First-principles data

- pair of neutral Y and Au atoms in vacuum, lowest state found, impact parameter b = 0, vs. E_cm: scalar-relativistic LDA (remark: not checked against measurements) r_min(E = 1000 eV) 0.721 Å, r_min(E = 3000 eV) 0.526 Å
- MoCp(CO)(NO) adsorbed on Mo(110) precovered with 11.4 O per nm², 1.75 nm² of surface per periodic cell: RPBE//rev-vdW-DF2 (remark: the same calculation in rev-vdW-DF2 missed its lab check on clean surfaces; the layer rearranges into a higher form than its reference, and a lower one may exist; the layer has a lower arrangement that the search missed) formation energy referenced to solid Mo and gas-phase CH₄, H₂O, NH₃ and H₂ 9.37 eV, ΔΔE_ads vs. clean surface (positive = weaker binding) 1.83 eV
- 3C-SiC (F4̄3m), C-site Li (Li_C), q = +3, Li displaced from the lattice site on relaxation, similar to a vacancy–interstitial complex: PBEsol (partly with r2SCAN force constants) + T-matrix (remark: not checked against measurements; the defect's scattering is probably a little low; a weak resonance can come from the cell's size; from a small supercell, whose images affect the defect strongly) phonon-scattering resonance frequency f_res 5.2 THz
- amorphous HfO₂ surface bearing 6.7 OH groups per nm², reaction O-H* + Ru(tmm)(CO)3 → O-Ru(CO)3(tmm·H)* (Ru(tmm)(CO)3 = tricarbonyl(trimethylenemethane)ruthenium) at a full inhibitor layer of 3-hexyne (bound by hexyne + H* → C6H11*; 2.5 per nm²), 10 Pa gas pressure, 1.19 nm² cell: transition-state theory on rev-vdW-DF2//r2SCAN+rVV10 (remark: not checked against measurements; one patch of a glass that a learned potential made; with estimated vibrations) activation energy of the reaction from the adsorbed state, from the local Arrhenius slope at 250 °C 2.79 eV, log10 of the rate constant from the adsorbed state in s⁻¹ at 250 °C -15.0, log10 of the rate constant of the reverse reaction in s⁻¹ at 250 °C 2.2, log10 of the forward turnover frequency in s⁻¹ at 250 °C, neglecting the reverse reaction -24.0
- GaN, Ga-site Na (Na_Ga), charge -2, atom: Ga with 4 N at 1.87 to 1.97 Å, 3.2 Å from the defect: HSE06 ΔSCF on r2SCAN geometries (remark: such values missed their lab check, which had only other elements) Ga 2p core-level shift relative to the perfect crystal -0.98 eV
- product complex of the gas-phase reaction Hf(CH3O)(MeCp)2(CH3) + cyclo[NHSiH2NHSiH2] → Hf(cyclo[NSiH2NHSiH2])(MeCp)2(CH3) + CH3OH, singlet; second reactant: a molecular model of a silazane ring of two Si; surface modeled: silicon nitride: PBE0-D3(BJ)//ωB97X-D3(BJ) (remark: not checked against measurements; a structure keeps a stray imaginary mode) H(298 K) − ΣH(free reactants, 298 K) -4.4 kJ/mol
- Al₂Ti (Cmmm), 0.2 at.% off stoichiometry on the Ti-rich side, lattice constants a < b: RPBE + transition-state theory with r2SCAN vibrations (remark: the same calculation in r2SCAN missed its lab check on diffusion in compounds; a lower path may exist) diffusion activation energy Q of Ti along [100] for net transport, not tracer diffusion, at 300 °C 2.27 eV, log10 of the mass-transport (non-tracer) diffusion coefficient of Ti along the a axis in cm²/s at 100 °C -35.0, log10 of the mass-transport (non-tracer) diffusion coefficient of Ti along the a axis in cm²/s at 300 °C -24.3, log10 of the mass-transport (non-tracer) diffusion coefficient of Ti along the a axis in cm²/s at 400 °C -21.3
- hydroxylated monoclinic ZrO2(001), with 7.5 bridging OH per nm², etch step *Zr + *OH + HF(g) → *Zr-F + H2O(g) (HF turning OH into H2O), 1.07 nm² cell: rev-vdW-DF2//r2SCAN+rVV10 (remark: not checked against measurements; a better way to the gas may need less) max_(i<j) (E_j − E_i) along the reaction path, including desorption 0.50 eV